PET-MAD-S 1.6 (machine-learned potential) gives tetragonal gallium sesquitelluride (Ga2Te3) (I4_1md, No. 109) ((001)-plane biaxial strain: -0.75%) an E(ε) − E(0) of 0.754 meV per atom and an avg. in-plane stress (+ = tension) of -0.463 GPa. rVV10 gives monoclinic zirconium trisulphide (ZrS3) (P2_1/m, No. 11) (uniaxial strain ∥ [010]: -1.5%) (remark: without LO-TO splitting) an ω_max(Γ) of 498 cm⁻¹. Experiment gives unstrained ZrS3 (P21/m) a highest zone-centre phonon of 527 cm⁻¹ (298 K, Ag mode, Raman). SevenNet-0 (machine-learned potential) predicts that hexagonal SnFe3 (strained +3.6% in shear between [11-20] and [0001]) has an E(ε) − E(0) of 1.858 meV per atom and a shear stress σs of 1.171 GPa. HSE gives trigonal ZnSrAsH (P3m1, No. 156) a calculated minimum direct band gap of 2.116 eV. mBEEF predicts that tetragonal RhIr2Fe (I-4m2, No. 119) (P = 2 GPa) has a density of states within about 0.2 eV of the Fermi energy of 0.712 states/eV per atom, an average Fermi velocity of 4.045 10⁵ m/s, a spin polarisation near the Fermi level of 13.23 % and a maximum site-projected spin moment of 3.127 μB. r²SCAN gives K2SbO3F (I4mm) a ΔHf of -2.03 eV/atom. r²SCAN+D3(BJ) gives monoclinic AgBS2 (C2/c, No. 15) (remark: doubtful: it relaxed to a cell whose proportions differ from the given one's by over 8%; without LO-TO splitting) an ω_max(Γ) of 802 cm⁻¹. r²SCAN+D3(BJ)-ATM gives orthorhombic lanthanum sesquioxide (La2O3) (Pnma, No. 62) a low-frequency dielectric constant of 37.0. In experiments on La2O3 (P-3m1), the static permittivity is 30 (approximate value).